First-principles data

Crystal	Symmetry	System	Method	Remark	Result
Ga2AlN2P	Cm	zinc atom occupying an aluminum lattice site (site 2 of 2), 16.7% Zn-doped	WC	doubtful: a missing or small moment may come from starting with too little spin, or none	total spin moment ms of the cell 0.000 Bohr magnetons; largest atomic spin magnetic moment 0.000 Bohr magnetons
rhombohedral KNbO3	R3m	W substituting for Nb, 25% W	DFT (r2SCAN)	doubtful: the moment doesn't fit the electron count, so bands are partly filled on this k-mesh	total spin moment ms of the cell 0.625 Bohr magnetons; largest atomic spin magnetic moment 0.219 Bohr magnetons
ilmenite-type ZnSnO3	R-3	Al substituting for Sn, 1 in 8	PBE+D3(BJ)	-	total spin moment ms of the cell 0.999 Bohr magnetons; largest atomic spin magnetic moment 0.102 Bohr magnetons
Sc2MnSe4	Fd-3m	neutral selenium vacancy defect, 28 atoms per supercell	DFT-PBE	doubtful: the moment doesn't fit the electron count, so bands are partly filled on this k-mesh	total spin moment ms of the cell 18.12 Bohr magnetons; largest atomic spin magnetic moment 4.201 Bohr magnetons
SrHfO3	Pnma	P substituting for O (site 2 of 2), 4.17% P	DFT-PBEsol	-	total spin moment ms of the cell 1 Bohr magnetons; largest atomic spin magnetic moment 0.306 Bohr magnetons
ordered In1.5Ga0.5O3	R3	zinc atom occupying an indium lattice site (site 3 of 3), substitution level 1/12	DFT (LDA)	-	total spin moment ms of the cell 0.983 Bohr magnetons; largest atomic spin magnetic moment 0.111 Bohr magnetons
zinc-blende germanium carbide	F-43m	nitrogen atom occupying a carbon lattice site, substitution level 1/16	DFT (r2SCAN)	doubtful	total spin moment ms of the cell 0.025 Bohr magnetons; largest atomic spin magnetic moment 0.000 Bohr magnetons
titanium(IV) oxide-II	Pbcn	chlorine atom occupying an oxygen lattice site, substitution level 1/16	PBE+U	-	total spin moment ms of the cell 1 Bohr magnetons; largest atomic spin magnetic moment 0.560 Bohr magnetons
InGa2N3	I-4m2	neutral nitrogen interstitial, 30-atom supercell, +2% in-plane biaxial strain, (001)-oriented in the ordered crystal's frame	DFT-PBEsol	-	total spin moment ms of the cell 0.926 Bohr magnetons; largest atomic spin magnetic moment 0.250 Bohr magnetons
Hf2TiVO8	Cm	nitrogen atom occupying an oxygen lattice site (next to 1 Hf, 1 Ti and 1 V), 12.5% N-doped	DFT-PBEsol	-	total spin moment ms of the cell 0.000 Bohr magnetons
sinoite (disilicon dinitride oxide)	-	antimony atom occupying a silicon lattice site, substitution level 1/12	BLYP	-	total spin moment ms of the cell 1 Bohr magnetons; largest atomic spin magnetic moment 0.303 Bohr magnetons
Ba3TiMoO8	R3m	neutral barium vacancy defect (6-fold site), 26 atoms per supercell	DFT-PBE	-	total spin moment ms of the cell 2 Bohr magnetons; largest atomic spin magnetic moment 0.621 Bohr magnetons
Na3BiO4	P2/c	neutral Na vacancy (site 3 of 3), 32-atom cell	DFT-PBEsol	-	total spin moment ms of the cell 1 Bohr magnetons; largest atomic spin magnetic moment 0.390 Bohr magnetons
H2P2ZrO6	-	neutral hydrogen vacancy defect in a sheet, 33 atoms per supercell	DFT-PBE	-	total spin moment ms of the cell 1 Bohr magnetons; largest atomic spin magnetic moment 0.266 Bohr magnetons
Li4NF	I41/a	neutral fluorine interstitial, 24 atoms per supercell	PBE+D3	-	total spin moment ms of the cell 1 Bohr magnetons; largest atomic spin magnetic moment 0.372 Bohr magnetons
LiF2H	R-3m	sulfur atom occupying a fluorine lattice site, substitution level 1/16	DFT-PBE	-	total spin moment ms of the cell 1 Bohr magnetons
Ga8TeSe7	P3m1	neutral Ga vacancy (site 1 of 8), 48-atom cell	PBE+D3(BJ)	doubtful	total spin moment ms of the cell 0.240 Bohr magnetons; largest atomic spin magnetic moment 0.011 Bohr magnetons
magnesium monoxide	-	indium atom occupying a magnesium lattice site, substitution level 1/16	DFT-PBEsol	doubtful	total spin moment ms of the cell 0.406 Bohr magnetons; largest atomic spin magnetic moment 0.120 Bohr magnetons
boron nitride	P-6m2	neutral boron vacancy defect (site 1 of 2), 48 atoms per supercell	rev-vdW-DF2	-	total spin moment ms of the cell 2.999 Bohr magnetons; largest atomic spin magnetic moment 0.554 Bohr magnetons
InGa3Al2P6	P3m1	neutral phosphorus vacancy defect (site 3 of 6), 36 atoms per supercell	DFT-PBE	doubtful	total spin moment ms of the cell 0.250 Bohr magnetons; largest atomic spin magnetic moment 0.029 Bohr magnetons
GeSi2O6	C2	Ga substituting for Si, 25% Ga	DFT (r2SCAN)	-	total spin moment ms of the cell 1 Bohr magnetons; largest atomic spin magnetic moment 0.216 Bohr magnetons
Si5C3	P-43m	neutral carbon interstitial, 32 atoms per supercell	r2SCAN+rVV10	-	total spin moment ms of the cell 2 Bohr magnetons; largest atomic spin magnetic moment 0.375 Bohr magnetons
ordered Hf0.5Zr0.5Br4	P2	sulfur atom occupying a bromine lattice site (site 2 of 4), substitution level 1/32	PBE+D3(BJ)	-	total spin moment ms of the cell 1 Bohr magnetons; largest atomic spin magnetic moment 0.480 Bohr magnetons
ordered V3Ge0.5Si0.5	Pm-3	neutral silicon antisite on the germanium site, 32 atoms per supercell	PW91	-	total spin moment ms of the cell 0.001 Bohr magnetons; largest atomic spin magnetic moment 0.000 Bohr magnetons
defect chalcopyrite zinc indium selenide	-	tin atom occupying an indium lattice site (site 2 of 2), -1% biaxial strain in the (001) plane, 1/10 doping	DFT (LDA)	doubtful	total spin moment ms of the cell 0.247 Bohr magnetons; largest atomic spin magnetic moment 0.042 Bohr magnetons
ordered InP0.25As0.5Sb0.25	Pmm2	neutral indium vacancy defect (next to 2 As and 2 P), 32 atoms per supercell	WC	doubtful	total spin moment ms of the cell 0.142 Bohr magnetons; largest atomic spin magnetic moment 0.009 Bohr magnetons
MoS2	-	Fe substituting for Mo in a sheet, 25% Fe	PBEsol+U	-	total spin moment ms of the cell 2 Bohr magnetons; largest atomic spin magnetic moment 2.903 Bohr magnetons
lithium fluoride	-	selenium atom occupying a fluorine lattice site, substitution level 1/16	DFT-PBE	-	total spin moment ms of the cell 1 Bohr magnetons; largest atomic spin magnetic moment 0.669 Bohr magnetons
Cs2Na2PBr	P4mm	lead atom occupying a sodium lattice site, 25% Pb-doped	DFT-PBE	-	total spin moment ms of the cell 1 Bohr magnetons; largest atomic spin magnetic moment 0.069 Bohr magnetons
K2AgAs	Cmcm	tin atom occupying an arsenic lattice site, 25% Sn-doped	PBE+D3(BJ)	-	total spin moment ms of the cell 1 Bohr magnetons; largest atomic spin magnetic moment 0.480 Bohr magnetons
ordered Sc0.6In0.4N	R-3m	neutral scandium vacancy defect (site 1 of 2), 30 atoms per supercell	DFT-PBE	doubtful: the moment doesn't fit the electron count, so bands are partly filled on this k-mesh	total spin moment ms of the cell 1.275 Bohr magnetons; largest atomic spin magnetic moment 0.199 Bohr magnetons
ordered InP0.8As0.2	R3m	tin atom occupying a phosphorus lattice site (site 4 of 4), 25% Sn-doped	DFT-PBE	doubtful	total spin moment ms of the cell 0.143 Bohr magnetons; largest atomic spin magnetic moment 0.095 Bohr magnetons